Calculated properties

We ran r2SCAN meta-GGA on SbAlBP3 in Imm2 and found that its N(E) within ~0.2 eV of E_F is 0.182 states/eV per atom.
We ran HSE06 hybrid DFT on Li2Ba2AsBi in P-6m2, No. 187 (keeping the Li2Ba2SbBi lattice) and found that its nearest-neighbor distance averaged over all atoms is 3.105 Å and its mean As-site bond distance (CN = 3) is 2.857 Å.
When VCr2MgB4 in Pmmm, No. 47 is calculated with SevenNet-l3i5 (machine-learned potential) (remark: without LO-TO splitting), the ω_max(Γ) is 912 cm-1.
We ran BEEF-vdW on AlB2-type chromium diboride (biaxially strained by +3% in the (0001) plane) (remark: doubtful; without LO-TO splitting) and found that its ω_max(Γ) is 814 cm-1.
When ordered Cd0.5Hg0.5S in P4/mmm, No. 123 is calculated with HSE06 hybrid DFT, the N(E) within ~0.2 eV of E_F is 0.144 states/eV per atom.
When ordered Fe5Al0.5Ga2.5 in Immm, No. 71 is calculated with GGA-PBEsol, the density is 8.055 g/cm^3, the nearest-neighbor distance averaged over all atoms is 2.521 Å, the unit-cell edge length a is 7.143 Å, the unit-cell edge length b is 7.294 Å, the unit cell dimension c is 7.391 Å and the mean Al-site bond distance (CN = 12) is 2.588 Å.
When Mg6Cd2Zn4Te3S9 in Pm, No. 6 is calculated with r2SCAN meta-GGA, the median optical excitation energy is 6.364 eV.
We ran r2SCAN meta-GGA on AlInB8P6Sb4 in Pm, No. 6 and found that its volume per atom is 16 Å³/atom.
When PbCdSe2 in P3m1, No. 156 (under 4 GPa pressure) is calculated with HSE06 hybrid DFT, the electron effective mass is 0.69 m₀.
We ran HSE06 hybrid DFT on YLu5Ru4Ni2 in I4/mmm and found that its heat of formation is -0.5 eV per atom.
We ran SevenNet-0 (machine-learned potential) on La6HfSc2 in C2/m, No. 12 (ordered C2/m structure with 67% unlike-atom pairs) and found that its G_VRH is 4.37 GPa, its modulus of elasticity (Hill average) is 12.54 GPa, its highest zone-center phonon frequency of the computed cell is 116.6 cm-1, its energy relative to the Immm ordering is 0.571 meV per atom, its Poisson's ratio (Voigt–Reuss–Hill average) is 0.436 and its longitudinal sound velocity v_l (polycrystalline) is 2.462 km s⁻¹.
We ran GGA-PBEsol on Zr4Au4AlGa3 in P-43m, No. 215 ([001] axis strained by +3%, remaining dimensions unchanged) and found that its theoretical E_g^dir is 0.449 eV.
When In4Cd3 in R-3m, No. 166 is calculated with r2SCAN meta-GGA, the N(E) within ~0.2 eV of E_F is 0.424 states/eV per atom.
We ran HSE06 hybrid DFT on K3TaSeTe3 in R3m (+1% uniaxial strain along [0001]) and found that its theoretical E_g^dir is 2.057 eV and its hole effective mass (harmonic mean over directions) is 0.704 m₀.
When Ba3Ni4Ge16 in I4/mmm, No. 139 is calculated with GGA-PBE, the net magnetization is 0.0 μB per atom.
When YSO in P1, No. 1 is calculated with HISS, the theoretical VBM–CBM gap is 3.6 eV.
We ran r2SCAN meta-GGA on TaIr2Co in Ama2, No. 40 and found that its Debye temperature derived from elastic moduli is 417.5 K.
We ran PET-OMat-S (machine-learned potential) on Ga5Al2As3Sb4 in R3m, No. 160 and found that its heat of formation is -0.2 eV per atom.
We ran GGA-PBEsol on Cs2CuAuI6 in I4/mmm, No. 139 and found that its lowest zone-center optical phonon frequency (negative if imaginary) is 22.22 cm-1.
We ran GGA-PBEsol on MgCdZnS3 in P63mc, No. 186 and found that its hole effective mass (harmonic mean over directions) is 0.608 m₀, its G_VRH is 20.84 GPa, its modulus of elasticity (Hill average) is 56.43 GPa, its elastic modulus C11 is 92.61 GPa and its elastic modulus C12 is 51.83 GPa.
When C9H3BCl4F2N2 in P-1, No. 2 (under 3 GPa pressure) is calculated with HSE06+D3(BJ), the theoretical E_g^dir is 2.080 eV and the hole effective mass (harmonic mean over directions) is 2.006 m₀.
When Ta7TiAu4 in I4mm, No. 107 is calculated with PET-OMat-S (machine-learned potential) (remark: without LO-TO splitting), the ω_max(Γ) is 241 cm-1.
We ran mTASK on ordered Mg0.25Cd0.75Se in P-4m2, No. 115 and found that its theoretical VBM–CBM gap is 2.7 eV.
We ran AM05 on Cd2SiTe4 in I-42m and found that its theoretical VBM–CBM gap is 1.5 eV.
When V2MoO8 in Cmm2, No. 35 (ε_biax = +2% in the (010) plane, all other strains zero) is calculated with GGA-PBEsol, the hole effective mass (harmonic mean over directions) is 2.028 m₀, the E_strained − E_unstrained is 6.567 meV per atom and the average of the two in-plane principal stresses (tension taken as positive) is 4.274 GPa.
When C3H6N2S in P21/c, No. 14 (under 1 GPa pressure) is calculated with PET-OMAD-S+D3(BJ) (machine-learned potential) (remark: doubtful: the cells may differ in a second way, such as a distortion that only some of them made, so their differences needn't come from the stated change; without LO-TO splitting), the ω_max(Γ) is 3351 cm-1.
We ran mBEEF on TaSnS2Se2 in P-3m1, No. 164 and found that its theoretical VBM–CBM gap is 0.0 eV.
We ran PET-OMat-S (machine-learned potential) on TaMnIr2 in Pmmm, No. 47 (biaxially strained by -0.75% in the (001) plane) (remark: not the ground state) and found that its volume per atom is 15 Å³/atom.
When RbGeO in I4/mmm (at 2 GPa) is calculated with r2SCAN meta-GGA, the volume per atom is 24 Å³/atom.
We ran r2SCAN+rVV10 on VSn2PtTe8 in P3m1, No. 156 and found that its N(E) within ~0.4 eV of E_F is 0.559 states/eV per atom, its spin polarization near E_F is 32.36 % and its maximum site-projected spin moment is 2.051 Bohr magnetons.
When LaCo2GeSb in P4/nmm is calculated with r2SCAN meta-GGA, the heat of formation is -0.5 eV per atom.
When C2H6N10O2 in P-1, No. 2 is calculated with optB86b-vdW (remark: doubtful), the hole effective mass (harmonic mean over directions) is 5.927 m₀.